Calculated properties

Q: What does ωB97X-D3(BJ) give for gaseous Sb(OEt)2 (name: diethoxoantimony)?
A: The Sb-O distance (center to ligand) is 1.954 Å and the O-Sb-O angle is 97 degrees.

Task: estimate the B3LYP-D4/C-PCM result for the intermediate in the aqueous cleavage of the Sb-O bond of Sb(OH)2-OSb(OH)2 (a cluster model of the native oxide of a III-V compound of Sb) by H2O2 (keeping its O-O bond) (3 further explicit waters, etchant at 1 mol/L, associative path; at this point: adduct).
Answer: Sb-O distance (bond to the leaving group) 2.421 Å